Calculations on a top Ga atom (originally bonded to 6 F) on GaF3(01-12) at its sixfold site (2.01 nm² cell) with r2SCAN+rVV10 yield a Bader charge on Ga of 2.22 e and a shortest Ga-surface bond distance, d_min of 1.92 Å.
Calculations on a top Ga atom (originally bonded to 3 O) carrying 3 Cl and 1 NH3 (the surface has 3 H on its O atoms) on bare (010) face of beta-phase Ga2O3 (simulation cell with a 1.37 nm² cross-section parallel to the surface) with r2SCAN+rVV10 (remark: a state may be metastable; the surface is metastable, as it has a lower form) yield a Bader charge on Ga of 1.78 e, a summed ligand Bader charge of -1.69 e, an outward displacement of the Ga atom of 2.07 Å, a shortest Ga-surface bond distance, d_min of 1.82 Å and a no. of Ga-surface bonds left of 1.